{"formula": "AlN(0001), with three F for every four top Al atoms", "case": "surface F atom (bonded to Al; 0.1 Å below the adsorbate-free surface's top heavy atom; one of 7 alike) beside intact adsorbed SiH2Cl2, coverage 1.00 per nm²", "xc": "HSE06 ΔSCF on r2SCAN+rVV10 geometries", "remark": "its lab check passed, but had no case like this; the slab has an unscreened polarization field; the slab's own field lowers the top's lines by roughly 0.55 eV against the substrate's; at best metastable, as a reacted form is lower; a bond of the surface opens", "core-level F 1s binding energy (from the vacuum level of the adsorbate-free surface, calibrated to one measured line) [eV]": 690.00}
{"formula": "2×1-reconstructed Ge(100) slab with both atoms of every dimer singly H-terminated", "case": "F atom (in HF, which has no bond to the surface; bonded to H; donating an H bond to F) of reacted F2 (split into HF (with H from the slab, with no bond to the surface) and F (on Ge)), coverage 0.78 per nm²", "xc": "PBEsol ΔSCF on r2SCAN+rVV10 geometries", "remark": "other products may be lower", "core-level F 1s binding energy (from the vacuum level of the adsorbate-free surface, calibrated to one measured line) [eV]": 690.51}